Calculated properties

Li2GeO3 (110) (#36), top layer LiO, then LiGeO, from the bulk band edges
functional: HSE
E_vac − E_VBM: 7.59 eV

CdCuAgSiS4 (103) (#82), top layer S, then Si, from the bulk band edges
functional: HSE
E_vac − E_VBM: 6.23 eV

ε-GaTe (P-6m2), (0001) surface, ending in Te over Ga, from the bulk band edges
functional: r2SCAN+rVV10
E_vac − E_VBM: 4.66 eV
measured: GaTe (C2/m): ionisation energy = 4.95 eV

ZrS3 (010) (#63), top layer 2 S, then Zr, from the bulk band edges
functional: HSE
E_vac − E_VBM: 6.46 eV